Simulation summary

We ran DFT (r2SCAN) on VWMo (C2/m, #12) and found that its field gradient Vzz (V) is 0.32 ×10²¹ V/m², its field gradient's asymmetry (V) is 0.61, its quadrupole coupling size (V) is 0.396 MHz, its highest NQR line (V) is 0.082 MHz, its field gradient Vzz (W) is -3.36 ×10²¹ V/m² and its field gradient's asymmetry (W) is 0.49.

When LaAgBiO (P4/nmm, #129) is calculated with DFT (r2SCAN), the field gradient Vzz (La) is 7.38 ×10²¹ V/m², the field gradient's asymmetry (La) is 0.00, the quadrupole coupling size (La) is 36.8 MHz, the highest NQR line (La) is 7.88 MHz, the field gradient Vzz (Ag) is -0.90 ×10²¹ V/m² and the field gradient's asymmetry (Ag) is 0.00.

When CaSb2O4 (C2/m, #12) is calculated with r2SCAN+rVV10, the field gradient Vzz (Ca) is 3.23 ×10²¹ V/m², the field gradient's asymmetry (Ca) is 0.50, the quadrupole coupling size (Ca) is 3.18 MHz and the highest NQR line (Ca) is 0.664 MHz.

We ran DFT (r2SCAN) on Ag4InGa2 (Cmmm) and found that its field gradient Vzz (In) is 16.2 ×10²¹ V/m², its field gradient's asymmetry (In) is 0.06, its quadrupole coupling size (In) is 302 MHz, its highest NQR line (In) is 50.3 MHz, its field gradient Vzz (Ga) is -7.51 ×10²¹ V/m² and its field gradient's asymmetry (Ga) is 0.42.

We ran DFT (r2SCAN) on V5Ge3C (P63/mcm, #193) and found that its field gradient Vzz (Ge) is -10.9 ×10²¹ V/m², its field gradient's asymmetry (Ge) is 0.95, its quadrupole coupling size (Ge) is 51.5 MHz, its highest NQR line (Ge) is 7.91 MHz, its field gradient Vzz (C) is -0.11 ×10²¹ V/m² and its field gradient's asymmetry (C) is 0.61.

We ran r2SCAN+rVV10 on darapskite (Na3(NO3)(SO4)·H2O) and found that its field gradient Vzz (N) is 0.177 ×10²¹ V/m², its field gradient's asymmetry (N) is 0.72, its quadrupole coupling size (N) is 0.088 MHz, its highest NQR line (N) is 0.081 MHz, its field gradient Vzz (S) is -0.69 ×10²¹ V/m² and its field gradient's asymmetry (S) is 0.99.

We ran DFT (r2SCAN) on K6SrO4 (P63mc, #186) and found that its field gradient Vzz (Sr) is 0.044 ×10²¹ V/m², its field gradient's asymmetry (Sr) is 0.00, its quadrupole coupling size (Sr) is 0.322 MHz and its highest NQR line (Sr) is 0.054 MHz.

When V2O2IBr (Pmm2, #25) is calculated with r2SCAN+U+rVV10, the field gradient Vzz (I) is -20.8 ×10²¹ V/m², the field gradient's asymmetry (I) is 0.41, the quadrupole coupling size (I) is 347 MHz, the highest NQR line (I) is 101 MHz, the field gradient Vzz (Br) is -13.6 ×10²¹ V/m² and the field gradient's asymmetry (Br) is 0.12.

When calcium tetrafluoroborate (C2/m, #12) is calculated with DFT (r2SCAN), the field gradient Vzz (Ca) is 1.77 ×10²¹ V/m², the field gradient's asymmetry (Ca) is 0.13, the quadrupole coupling size (Ca) is 1.75 MHz, the highest NQR line (Ca) is 0.374 MHz, the field gradient Vzz (B) is -0.64 ×10²¹ V/m² and the field gradient's asymmetry (B) is 0.01.

We ran r2SCAN+rVV10 on C9H10ClNO2 (P-1, #2) and found that its field gradient Vzz (N) is 2.23 ×10²¹ V/m², its field gradient's asymmetry (N) is 0.52, its quadrupole coupling size (N) is 1.10 MHz, its highest NQR line (N) is 0.973 MHz, its field gradient Vzz (Cl) is -1.77 ×10²¹ V/m² and its field gradient's asymmetry (Cl) is 0.48.

When YScNi2Al (Imm2, #44) is calculated with DFT (r2SCAN), the field gradient Vzz (Y) is 4.28 ×10²¹ V/m², the field gradient's asymmetry (Y) is 0.12, the field gradient Vzz (Sc) is -1.64 ×10²¹ V/m², the field gradient's asymmetry (Sc) is 0.85, the quadrupole coupling size (Sc) is 8.71 MHz and the highest NQR line (Sc) is 1.72 MHz.

When C2H6BaN4O5 (P21/c, #14) is calculated with r2SCAN+rVV10, the field gradient Vzz (Ba) is -3.99 ×10²¹ V/m², the field gradient's asymmetry (Ba) is 0.96, the quadrupole coupling size (Ba) is 22.8 MHz and the highest NQR line (Ba) is 13.0 MHz.

We ran DFT (r2SCAN) on Zr3CoGa5 (P-62m, #189) and found that its field gradient Vzz (Zr) is -3.64 ×10²¹ V/m², its field gradient's asymmetry (Zr) is 0.27, its quadrupole coupling size (Zr) is 15.5 MHz, its highest NQR line (Zr) is 4.58 MHz, its field gradient Vzz (Co) is 1.49 ×10²¹ V/m² and its field gradient's asymmetry (Co) is 0.00.

When RbNa2B6O10Br (Pnma, #62) is calculated with DFT (r2SCAN), the field gradient Vzz (Rb) is -5.34 ×10²¹ V/m², the field gradient's asymmetry (Rb) is 0.55, the quadrupole coupling size (Rb) is 17.2 MHz, the highest NQR line (Rb) is 9.03 MHz, the field gradient Vzz (Br) is 0.90 ×10²¹ V/m² and the field gradient's asymmetry (Br) is 0.51.

When ThSe4Br6 (P-1, #2) is calculated with r2SCAN+rVV10, the field gradient Vzz (Th) is -13.0 ×10²¹ V/m², the field gradient's asymmetry (Th) is 0.54, the quadrupole coupling size (Th) is 977 MHz and the highest NQR line (Th) is 279 MHz.

When BaWF6 (C2/m, #12) is calculated with r2SCAN+U, the field gradient Vzz (Ba) is -7.35 ×10²¹ V/m², the field gradient's asymmetry (Ba) is 0.86, the quadrupole coupling size (Ba) is 41.9 MHz, the highest NQR line (Ba) is 23.4 MHz, the field gradient Vzz (W) is -25.0 ×10²¹ V/m² and the field gradient's asymmetry (W) is 0.26.

We ran DFT (r2SCAN) on Y2Ni3Si2 (C2/m) and found that its field gradient Vzz (Y) is 7.48 ×10²¹ V/m², its field gradient's asymmetry (Y) is 0.35, its field gradient Vzz (Si) is 1.35 ×10²¹ V/m² and its field gradient's asymmetry (Si) is 0.21.

We ran DFT (r2SCAN) on CoIr5Al6 (Cmmm, #65) and found that its field gradient Vzz (Co) is -0.36 ×10²¹ V/m², its field gradient's asymmetry (Co) is 0.72, its quadrupole coupling size (Co) is 3.66 MHz and its highest NQR line (Co) is 0.742 MHz.

We ran r2SCAN+rVV10 on RbCrP2Se3S4 (C2) and found that its field gradient Vzz (Rb) is 2.45 ×10²¹ V/m², its field gradient's asymmetry (Rb) is 0.50, its quadrupole coupling size (Rb) is 7.90 MHz, its highest NQR line (Rb) is 4.11 MHz, its field gradient Vzz (Cr) is -0.175 ×10²¹ V/m² and its field gradient's asymmetry (Cr) is 0.11.

When Na2Pr4O2Cl9 (P21/m, #11) is calculated with DFT (r2SCAN), the field gradient Vzz (Na) is 0.56 ×10²¹ V/m², the field gradient's asymmetry (Na) is 0.62, the quadrupole coupling size (Na) is 1.40 MHz, the highest NQR line (Na) is 0.742 MHz, the field gradient Vzz (O) is 0.58 ×10²¹ V/m² and the field gradient's asymmetry (O) is 0.70.

We ran r2SCAN+rVV10 on CaAs2I8 (P-1, #2) and found that its field gradient Vzz (Ca) is 1.37 ×10²¹ V/m², its field gradient's asymmetry (Ca) is 0.76, its quadrupole coupling size (Ca) is 1.35 MHz, its highest NQR line (Ca) is 0.273 MHz, its field gradient Vzz (As) is -9.34 ×10²¹ V/m² and its field gradient's asymmetry (As) is 0.76.

When CsRaSiO3(OH) (P21) is calculated with DFT (r2SCAN), the field gradient Vzz (H) is 3.13 ×10²¹ V/m², the field gradient's asymmetry (H) is 0.06, the quadrupole coupling size (H) is 0.216 MHz, the highest NQR line (H) is 0.165 MHz, the field gradient Vzz (Si) is 4.26 ×10²¹ V/m² and the field gradient's asymmetry (Si) is 0.25.

When Ba5Sb2P (Pnma, #62) is calculated with r2SCAN+rVV10, the field gradient Vzz (Sb) is 4.66 ×10²¹ V/m², the field gradient's asymmetry (Sb) is 0.32, the quadrupole coupling size (Sb) is 61.2 MHz, the highest NQR line (Sb) is 18.0 MHz, the field gradient Vzz (P) is 1.79 ×10²¹ V/m² and the field gradient's asymmetry (P) is 0.01.

We ran DFT (r2SCAN) on NiPd2B (Pmma, #51) and found that its field gradient Vzz (Ni) is -4.23 ×10²¹ V/m², its field gradient's asymmetry (Ni) is 0.41, its quadrupole coupling size (Ni) is 16.6 MHz, its highest NQR line (Ni) is 8.50 MHz, its field gradient Vzz (B) is 0.50 ×10²¹ V/m² and its field gradient's asymmetry (B) is 0.86.